Calculated properties

* α-AlF3(01-12) at its sixfold-coordinated site, reaction Al* + 3 F* + 2 CH4(g) → Al vacancy + AlF(CH3)2(g) + 2 HF(g) at a top Al atom (originally bonded to 6 F), surface area of 1.92 nm² per cell: RPBE//r2SCAN+rVV10 (remark: r2SCAN+rVV10 missed its lab check on which materials etch) overall reaction energy per atom removed 6.87 eV